Calculated properties

- C at a subsurface interstitial site of Sc-terminated ScSi(010), c shortest, b longest, 1.7 C atoms per nm², ground-state site no deeper than 2.15 Å: rev-vdW-DF2 (remark: a host atom moved far off its site) signed vertical distance of C above the clean slab's top atoms -0.95 Å, minimum C–Si interatomic distance 2.02 Å, Bader charge on C -2.16 e
- the transition state for diffusion of C into the Al-terminated Al3Ti(110) surface, 1.4 C atoms/nm², between its most stable site up to 2.15 Å deep and that 2.15 to 5 Å deep: rev-vdW-DF2 (remark: a whole plane shifted sideways, so it may depend on the slab's size) signed vertical distance of C above the clean slab's top atoms -4.61 Å, minimum C–Al interatomic distance 1.87 Å, minimum C–Ti interatomic distance 2.21 Å, Bader charge on C -2.75 e